Crystal, System, Functional, Remark, Result
porous organosilicate glass (SiCOH) with two methyl groups to three Si (modelled as Si27C18O45H54), "one Cl2 molecule, at one cell's lowest site, centred 3.2 Å from the nearest atom of the undisturbed glass, closest contact Cl to H 2.79 Å, at rest", r2SCAN+rVV10, "the glass is a bond-switching model; for the intact gas, which may also react with the glass", QTAIM charge of the molecule -0.01 e; bond distance within the molecule 1.985 Å; displacement of the most displaced atom of the amorphous host 0.20 Å; strain energy stored in the glass 0.01 eV
normal-density amorphous SiO2 generated by bond switching, "one CH4 molecule, static structure, most stable location in one simulation box, center-to-nearest-atom distance in undisturbed glass: 2.83 Å, shortest contact: H···O 2.39 Å", r2SCAN+rVV10, the glass is a bond-switching model, QTAIM charge of the molecule 0.01 e; length of the molecule's longest bond 1.092 Å; displacement of the most displaced atom of the amorphous host 0.15 Å; strain energy stored in the glass 0.03 eV
amorphous SiCN:H with a hydrogen content of 39 at.% (simulation cell Si36N22C28H54), "one NO molecule, single-cell bottleneck, center-to-nearest-atom distance 1.95 Å in the pristine glass, closest approach 2.12 Å between N and H, evaluated at the transition state", r2SCAN+rVV10, the glass is a bond-switching model; the search can miss sites where the gas takes an electron or reacts, QTAIM charge of the molecule -0.08 e; integrated spin density on the molecule divided by the free-molecule value 0.96; bond distance within the molecule 1.170 Å; displacement of the most displaced atom of the amorphous host 0.60 Å; strain energy stored in the glass 0.14 eV